Simulation summary

| compound | space group | functional | resistivity times mean free path, ρλ (along c) [10⁻¹⁶ Ω m²] |
|---|---|---|---|
| PtAg₅ | P6̄2m | r²SCAN | 11.36 |